compound; symmetry; functional; optical absorption per unit volume of a small spherical particle in water between 400 and 700 nm [μm²/μm³]; optical absorption per unit volume of a small spherical particle in water between 700 and 1350 nm [μm²/μm³]
hexagonal Zr4C2SbTe; P-6m2; DFT-r2SCAN; 18; 5.4
Zr6Zn23Si; Fm-3m; DFT-r2SCAN; 11; 4.5
tetragonal Ti2ZrHfP2; I4mm; DFT-r2SCAN; 15; 5.1
orthorhombic Ga2Rh3La2; Cmcm; DFT-r2SCAN; 13; 4.2
tetragonal Rh9Ta2Ti; P4/mmm; DFT-r2SCAN; 6.4; 3.4
hexagonal Al3PdY3Ge2; P-62m; DFT-r2SCAN; 11; 4.2
Ba3Au4As4; C2/m; r2SCAN+rVV10; 16; 4.4
monoclinic NiY6Te5; C2/m; r2SCAN+rVV10; 9.3; 9.2